DFT results

According to r²SCAN, Sr₃Pt₃Si (C2/m) has a Fermi-level density of states g(EF) in the presence of SOC of 0.39 per eV per atom.